Computed values

CoPdO₂ delafossite, Fe substitutional on Pd, on 1 of 7 sublattice sites
functional: r2SCAN+rVV10
remark: doubtful: the run may have ended in a false, metastable or unconverged electronic or spin state
substitution energy E_sub: -0.4 eV

cubic Cr₃Ge (Pm3̄n), Cu substitutional on Ge, on 1 of 8 sublattice sites
functional: LDA
remark: doubtful: it includes the strain energy of another functional's geometry
substitution energy E_sub: 1.4 eV

2H-NbSe₂, Mg substitutional on Nb, on 1 of 8 sublattice sites
functional: rev-vdW-DF2
remark: doubtful: it includes the strain energy of another functional's geometry
substitution energy E_sub: 2.0 eV

orthorhombic GaInPSb (I2₁2₁2₁), As substitutional on P, on 1 of 8 sublattice sites
functional: HSE
remark: doubtful: it includes the strain energy of another functional's geometry
substitution energy E_sub: -0.1 eV

tetragonal Ir₅Mg₂B₂As (P4/mbm), Ga substitutional on B, on 1 of 12 sublattice sites
functional: MS-B86bl
remark: doubtful
substitution energy E_sub: 1.6 eV

monoclinic NiPt₂Pd₃Ge₃ (Pm), Si substitutional on Pt (4-fold site), on 1 of 8 sublattice sites
functional: r²SCAN
substitution energy E_sub: 2.3 eV

cubic Au₁₂Ge (Im3̄), Pd substitutional on Au, on 1 of 24 sublattice sites
functional: HSE
substitution energy E_sub: -0.6 eV

monoclinic Ge₃Bi₂Te₆ (Cm), I substitutional on Te (site 4 of 6), on 1 of 18 sublattice sites
functional: r2SCAN+rVV10
substitution energy E_sub: 0.2 eV